Calculated properties

Formula  Method  Remark  Gate dielectric density [g/cm^3]  Electronic contribution to the insulator's dielectric constant
amorphous Ti0.8Ta0.2O2.1 on InSb  r²SCAN  a learned potential made the glass; this method failed its lab check  3.971  4.258